Formula	Case	Functional	Remark	log10 of the net rate per site in s⁻¹ at 250 °C, for this reaction in the absence of competing ones	log10 of the net rate per site in s⁻¹ at 400 °C, for this reaction in the absence of competing ones	log10 of the net rate per site in s⁻¹ at 550 °C, for this reaction in the absence of competing ones
amorphous SiO2 with 4.1 OH/nm²	reaction WF6 → WF5* + F* at a full inhibitor layer of bis(dimethylamino)dimethylsilane (bound by SiMe2(NMe2)2 + H* → SiC4H12N* + C2H7N; 2.1 per nm²), less one molecule per cell,, cell footprint 1.45 nm², gas pressure set to 10 Pa	transition-state theory on rev-vdW-DF2//r2SCAN+rVV10	not checked against measurements; a product has no bond to the surface, and might desorb; one patch of a glass that a learned potential made; the reference layer relaxed to a lower form; the slab has a lower form; with estimated vibrations	-16.0	-12.7	-10.6